## HfO2 (Pca21), Ta on Hf's site, net spin 1 μB at charge -2 and 0 μB at charge -3, in a metastable form at charge -3
r²SCAN results
remark: one charge is never the lowest (negative U); such values missed their lab check
emission FWHM at 0 K for hole capture in charge state -3: 0.38 eV

## wurtzite gallium nitride, point defect Si_N, net magnetization 1 μB (q = +4), 0 μB (q = +3), metastable geometry for q = +4
HISS results
remark: it has rearranged away from the named sites; one charge is never the lowest (negative U); the same atoms are lower as another defect; an unsure charge correction; such values missed their lab check
photoluminescence linewidth at 0 K for recombination of a conduction-band electron with the defect in charge state +4: 0.41 eV

## β-Si3N4 (P63/m), interstitial Rh, net spin 2 μB at charge +1 and 1 μB at charge 0
HISS results
remark: such values missed their lab check
photoluminescence linewidth at 0 K for recombination of a conduction-band electron with the defect in charge state +1: 0.56 eV
emission FWHM at 0 K for hole capture in charge state 0: 0.59 eV

## IGZO (P2/m), Vac_Ga-Vac_O associate, cation-ordered structure, O site coordinated by 2 Ga + 2 Zn (mean distance 1.99 Å), total magnetic moment 2 μB for q = +1 and 1 μB for q = 0
r²SCAN results
remark: one charge is never the lowest (negative U); such values missed their lab check
photoluminescence linewidth at 0 K for recombination of a conduction-band electron with the defect in charge state +1: 0.36 eV

## alpha-Al2O3 (R-3c), Cr on Al's site, net spin 1 μB at charge +2 and 2 μB at charge +1
HSE results
remark: such values missed their lab check
photoluminescence linewidth at 0 K for recombination of a conduction-band electron with the defect in charge state +2: 0.75 eV

## β-gallium oxide, point defect Ni_Ga, on Ga bonded to 6 O at 2.00 Å on average, magnetization 1 μB per cell at charge 0 and 2 μB per cell at charge -1
HSE results
remark: a lower electronic state was found; the host also self-traps holes; such values missed their lab check
emission FWHM at 0 K for hole capture in charge state -1: 0.52 eV

## 4H-SiC (P63mc), interstitial Ni, net spin 2 μB at charge +2 and 1 μB at charge +1, in a metastable form at charge +1
DD-r2SCAN results
remark: such values missed their lab check
photoluminescence linewidth at 0 K for recombination of a conduction-band electron with the defect in charge state +2: 0.33 eV

## monoclinic ZrO2 (P21/c), Os on Zr's site, net spin 0 μB at charge -2 and 1 μB at charge -3, in a metastable form at charge -2
HSE results
remark: a lower electronic state was found; one charge is never the lowest (negative U); such values missed their lab check
photoluminescence linewidth at 0 K for recombination of a conduction-band electron with the defect in charge state -2: 0.50 eV